Computed values

According to transition-state theory on HSE06-D3(BJ)//r2SCAN+rVV10 (no better than guessing on published processes), the initial uptake of bis(ethylcyclopentadienyl)ruthenium after the inhibitor bis(dimethylamino)dimethylsilane (100 Pa; a full layer wherever it stays) on Cu2O(100) model of Cu native oxide (5.6 bridging OH nm⁻²) compared with the methylated amorphous SiO2 model of SiOCH (2.8 Si-CH3 nm⁻², 1.4 OH nm⁻²) (at 10 Pa precursor) (remark: r2SCAN+rVV10 missed its lab check on sticking probabilities; first steps on ideal surfaces, not a film's selectivity; one patch of a glass that a learned potential made; the slab may have a lower form; this approach missed its lab check on selectivity; uptake on SiOCH may be too high; uptake on oxidised Cu is rough) has a lg of the uptake rate on surface-oxidised Cu relative to that on SiOCH, at 250 °C of 14.6 and a lg of the uptake rate on surface-oxidised Cu relative to that on SiOCH, at 350 °C of 12.0.